DFT-PBEsol run on Cl at the symmetric Σ3 (111)[1-10] tilt GB in body-centered cubic Mo, boundary loaded with 1.45 solute atoms per nm² (remark: the same calculation in r2SCAN missed its lab check) finished: most negative segregation energy among the sites, from the most stable site in bulk Mo (negative = attractive) = -1.72 eV
DFT-r2SCAN run on a-InGaZnO4 at a low density of 5.24 g/cm³, In atom (bonded to 6 O at 2.09 to 2.38 Å), pristine structure from quench run 8 (remark: such values missed their lab check, which had only other elements; a learned potential made the glass) finished: ¹¹⁵In nuclear quadrupole coupling constant (C_Q) = 203 MHz, quadrupolar asymmetry = 0.86
rev-vdW-DF2//r2SCAN+rVV10 run on bare Ru(0001) surface, reaction [C6H15O3Si]* + Hf(NMe2)4 → NMe2* + [C6H15O3Si]Hf(NMe2)3* (Hf(NMe2)4 = tetrakis(dimethylamido)hafnium) at a full inhibitor layer of trimethoxy(propyl)silane (bound by Si(nPr)(OMe)3 → SiC6H15O3* + ½ H2; 1.9 per nm²), lateral cell area: 1.57 nm² (remark: not checked against measurements) finished: ΔE, separated reactants → adsorbed products = 0.28 eV
PBEsol on HSE06 geometries run on beta-Si3N4 (P63/m), interstitial Au, charge -2, spin 1/2, about Cs symmetry, nucleus: Si with 4 N at 1.78 to 1.89 Å and 1 Si at 2.47 Å, with the most spin, mean of 2 alike (remark: this charge is never the stable one; the isotropic part lacks core polarization) finished: Fermi-contact hyperfine coupling a for silicon-29 = -212 MHz, axial component b of the ²⁹Si hyperfine tensor (A∥ = a + 2b) = -21.5 MHz
B2GP-PLYP-D3(BJ)//ωB97X-D3(BJ) run on the gas-phase dissociative electron attachment e⁻ + BMe2(OtBu) → BMe2 + OtBu⁻ (remark: not checked against measurements) finished: thermochemical reaction threshold ΔE(0 K) = 3.95 eV
transition-state theory with Eckart tunneling on r2SCAN-D4//ωB97X-D3(BJ) run on gas-phase reaction HfCp2Cl2 + HOSiH2OSiH2OH → Hf(OSiH2OSiH2OH)CpCl2 + CpH, second reactant: a molecular model of a pair of neighbouring silanols; surface modeled: silica (remark: not checked against measurements; a proton relay through the neighboring OH wasn't searched, and can be far lower) finished: log₁₀[k_∞(100 °C)/(cm³ molec⁻¹ s⁻¹)] = -20.1, log₁₀[k_∞(200 °C)/(cm³ molec⁻¹ s⁻¹)] = -19.5, log₁₀[k_∞(300 °C)/(cm³ molec⁻¹ s⁻¹)] = -19.0, log₁₀[k_∞(400 °C)/(cm³ molec⁻¹ s⁻¹)] = -18.7
optB88-vdW//rev-vdW-DF2 run on reaction Al(C2H5)(Cp)* → Al(Cp)* + C2H5* on Al/Co-terminated CoAl(110) (remark: the same calculation in rev-vdW-DF2 missed its lab check) finished: forward barrier E_a,fwd, referenced to the adsorbed reactant = 1.11 eV
DFT-HSE06 run on W on Ga's site with added H near the interface of amorphous Al2O3 on amorphous InGa3Zn2O8, 0.6 Å into the amorphous InGa3Zn2O8 from interface 1 (remark: one site in one model; one charge is only metastable; the passivant doesn't stay bonded at the defect; includes a wider rearrangement of the stack; an unsure charge correction; this method missed its lab check) finished: E(+4/+3) − E_V, with E_V of amorphous InGa3Zn2O8 = 5.38 eV
rev-vdW-DF2//r2SCAN+rVV10 run on a-SiO2 (4.1 F/nm²), etch step (*O)2SiF2 + HF(g) → (*O)SiF3 + *OH (HF breaking the Si-O back bond), cleavage of the 1.61 Å bond of the Si initially coordinated by F at 1.56 and 1.58 Å and O at 1.60 and 1.61 Å, cell area 1.45 nm² (remark: r2SCAN+rVV10 missed its lab check on barriers; one patch of a glass that a learned potential made; one site of one small amorphous model; the surface is metastable, as it has a lower form) finished: E_act (adsorbed reactants → TS) = 0.93 eV, barrier height relative to the separated reactants = 0.70 eV, backward barrier = 1.00 eV, effective activation energy E_a,eff (greatest rise from any state to any later state) = 0.93 eV
DFT-r2SCAN run on Ni3Si (Pm-3m), N trapped at a vacancy of Si (remark: not checked against measurements) finished: log10 of the vacancy-to-host-atom ratio at which half of the nitrogen is trapped at 100 °C = -17.1, log10 of the vacancy-to-host-atom ratio at which half of the nitrogen is trapped at 400 °C = -10.2, log10 of the vacancy-to-host-atom ratio at which half of the nitrogen is trapped at 800 °C = -7.0
CCSD(T)//ωB97X-D3(BJ) run on gaseous InF3(CO), name: carbonyltrifluoroindium (remark: not checked against measurements) finished: vertical ionization potential = 13.76 eV, adiabatic ionisation energy to the rearranged cation = 11.83 eV, EA_v = 0.51 eV
DFT-r2SCAN run on amorphous indium zinc oxide with an atomic In:Zn ratio of 1:5, O atom (bonded to 1 In and 3 Zn; 3.01 Å from the defect) at an O vacancy holding one H (charge +1; as H on metal; the missing O was bonded to 4 Zn; nearest metals Zn at 2.0 Å, Zn at 2.1 Å, Zn at 2.2 Å, Zn at 2.6 Å and Zn at 3.6 Å) (remark: such values missed their lab check; a learned potential made the glass; includes a lasting rearrangement of the glass) finished: oxygen-17 quadrupolar coupling C_Q = -1.63 MHz, quadrupolar asymmetry = 0.49
RPBE on r2SCAN geometries run on CoSi2 (Fm-3m), Cu migration by the vacancy mechanism, on Si's site, paired with a vacancy of Si (remark: not checked against measurements; a structure wasn't relaxed in its final electronic state; activation energies built on it missed their lab check) finished: barrier to long-range 3D migration = 1.23 eV, E_saddle,max (solute hops) − E_min (solute–vacancy pair) = 1.23 eV
DD-PBE0 on HSE06 geometries run on c-Si, H interstitial complexed with the O interstitial, charge 0, spin 1/2, about Cs symmetry, nucleus: Si with 1 H at 1.56 Å, 1 O at 1.62 Å and 2 Si at 2.30 Å, 3.02 Å from the atom with the most spin (remark: this charge is never the stable one; probably depends on the cell's size; the isotropic part lacks core polarization) finished: Fermi-contact hyperfine coupling a for silicon-29 = -79.3 MHz, axial component b of the ²⁹Si hyperfine tensor (A∥ = a + 2b) = -11.0 MHz
LC-ωPBE-D3(BJ)/SMD//B3LYP-D4 run on reaction H2O + Ti(NH2)3(NHTi(NH2)3) → Ti(NH2)4 + Ti(OH)(NH2)3 in aqueous solution, purely implicit solvation in pure water, undissociated molecules at 1 M (remark: checked against only a few measurements) finished: G(products) − G(reactants) at 25 °C = -100.4 kJ/mol
r2SCAN+rVV10 on rev-vdW-DF2 geometries run on pristine W(110), ordered monolayer of the carboxylic acid C19H38O2 (R-COOH → RCOO* + ½ H2, R = octadecyl), 4.72 × 10¹⁴ molecules/cm², 1 per cell (remark: not checked against measurements) finished: energy change per molecule on reaction of the gas with the uncoated surface (negative if energy is released) = -3.76 eV, work function of the bare surface = 5.02 eV